We ran r2SCAN on UMn2 (space group C2/m) and found that its site magnetic moment (max.) is 3.84 μB, its volume magnetization μ_0M is 0.00 T and its Fermi-level spin polarization magnitude is 0.0 %. When monoclinic Co1 Li1 O7 P2 (space group C2, No. 5) is calculated with r2SCAN+U, the D_calc is 3.49 g cm⁻³ and the formation energy ΔE_cp relative to the most competing phases is 10 meV atom⁻¹. Experimentally, Te (P3121) has a band gap of 0.34 eV (298 K). When trigonal Te (space group P-3m1, No. 164) is calculated with r2SCAN+rVV10, the calculated band gap E_g is 0.22 eV. When rhombohedral Nb1 O6 Sc1 Sn2 (space group R3m, No. 160) is calculated with r2SCAN, the E_form is -2.45 eV/atom. When monoclinic As4 K3 Mn2 Ta1 (space group Cm, No. 8) is calculated with a study of an altermagnet's splitting in HSE06 (with r2SCAN+rVV10's k-mesh correction), the mean AM spin splitting at the HSE06 level is 0.374 eV. We ran r2SCAN+rVV10 on triclinic La2 Lu4 O11 Sr2 (space group P1, No. 1) and found that its net magnetization is 0.00 Bohr magnetons per atom. When ZnMnO2 (space group Cm) is calculated with r2SCAN+U, the calculated smallest valence-to-conduction band separation at the same k-point is 0.94 eV. When KCu2VSe4 (space group Pma2) is calculated with r2SCAN+rVV10, the net magnetization is 0.00 Bohr magnetons per atom. When rhombohedral Ga1 La2 Rh3 (space group R-3m, No. 166) is calculated with r2SCAN, the net magnetization is 0.00 Bohr magnetons per atom. We ran PBE on hexagonal B1 Be1 W1 (space group P-6m2, No. 187) (no spin) and found that its volume per atom is 9.3 A^3/atom. We ran HSE06 on tetragonal Pb1 Rb2 Sr2 Te1 (space group P4mm, No. 99) and found that its calculated smallest valence-to-conduction band separation at the same k-point is 0.37 eV. When hexagonal Fe3 Mo1 (space group P63/mmc, No. 194) is calculated with PBEsol, the net magnetization is 0.27 Bohr magnetons per atom. We ran r2SCAN+rVV10 on orthorhombic Cs1 K1 S3 (space group Cmc21, No. 36) and found that its D_calc is 2.90 g cm⁻³, its formation energy ΔE_cp relative to the most competing phases is 46 meV atom⁻¹ and its cohesive energy is 3.14 eV/atom. We ran PBE on orthorhombic Br1 O1 Sc1 (space group Pmmn, No. 59) and found that its D_calc is 3.36 g cm⁻³, its formation energy ΔE_cp relative to the most competing phases is -40 meV atom⁻¹ and its cohesive energy is 5.66 eV/atom. We ran HSEsol on LaCu(CN2)S (space group Cmcm) and found that its calculated band gap E_g is 2.01 eV. We ran r2SCAN0 on orthorhombic O2 Si1 (space group Fdd2, No. 43) and found that its net magnetization is 0.00 Bohr magnetons per atom. We ran r2SCAN+rVV10 on monoclinic Fe1 P2 Zr2 (space group P21/m, No. 11) and found that its net magnetization is 0.36 Bohr magnetons per atom. When triclinic Ca1 Co1 Mn1 O5 (space group P-1, No. 2) is calculated with r2SCAN+U, the calculated band gap E_g is 1.65 eV. We ran r2SCAN+rVV10 on cubic K2SnBr6 and found that its volume per atom is 32.1 A^3/atom. When triclinic F12 Fe3 Li4 (space group P1, No. 1) is calculated with r2SCAN+U, the net magnetization is 0.32 Bohr magnetons per atom. When CsSnI3 (space group Pnma) is calculated with HSE06, the calculated smallest valence-to-conduction band separation at the same k-point is 1.13 eV. We ran r2SCAN+U+rVV10 on tetragonal Br2 Co1 (space group I-42d, No. 122) and found that its max. AM spin splitting is 0.19 eV and its energy of the lowest non-altermagnetic order relative to the lowest altermagnetic order is 5.7 meV per magnetic atom. When cubic Br6 Li1 Rb2 Rh1 (space group Fm-3m, No. 225) is calculated with HSE06, the calculated band gap E_g is 2.26 eV. We ran PBE force theorem on perovskite SrFeO3 (transition: Curie) and found that its paramagnetic Curie temperature θ_p (force theorem) is 918 K, its magnon bandwidth from the magnetic force theorem is 288 meV and its spin-wave stiffness D from the magnetic force theorem is 171 meV Å². We ran HSE06 on monoclinic Bi2 Li1 O6 Sb1 (space group P21/c, No. 14) and found that its volume per atom is 12.8 A^3/atom. We ran r2SCAN+U on triclinic Co2 Li3 O11 P3 (space group P1, No. 1) (element: Li) and found that its energy above hull (E_hull) of the Li-free host framework is 107 meV atom⁻¹. We ran r2SCAN+rVV10 on NaTl2GaF6 (space group Fm-3m) and found that its E_form is -2.65 eV/atom. When tetragonal As4 Hf1 Ta4 (space group I4/m, No. 87) is calculated with r2SCAN, the E_form is -0.57 eV/atom. When trigonal Cd1 F6 K1 Lu1 (space group P-3, No. 147) is calculated with r2SCAN, the net magnetization is 0.00 Bohr magnetons per atom. Experimentally, SnTe (Fm-3m) has a density of 6.445 g/cm³ (single crystal, 300 K) and a cohesive energy of 568 kJ/mol (heats of formation). When rock-salt SnTe is calculated with r2SCAN+rVV10, the D_calc is 6.45 g cm⁻³, the formation energy ΔE_cp relative to the most competing phases is -123 meV atom⁻¹, the cohesive energy is 3.27 eV/atom and the density of states at the Fermi level is 0.00 per eV per atom. We ran r2SCAN on trigonal Ba3 C2 Te2 (space group P-3m1, No. 164) and found that its volume per atom is 35.0 A^3/atom. We ran r2SCAN on hexagonal Cu1 Sb3 Ti5 (space group P63/mcm, No. 193) and found that its net magnetization is 0.00 Bohr magnetons per atom.